Computed values

According to DFT-r2SCAN, Ga3Al2P3Sb2 (space group Imm2) (-2% biaxial strain in the (001) plane) has a maximum first-shell bond length around antimony of 2.632 Å and a perpendicular strain ε⊥ along the (001) normal of 1.794 %.

According to DFT-r2SCAN, Bi2Sc6SbS3 (space group C2/m, no. 12) (-0.8% uniaxial strain parallel to [010]) has a maximum first-shell bond length around antimony of 2.915 Å and an average lateral strain of 0.205 %.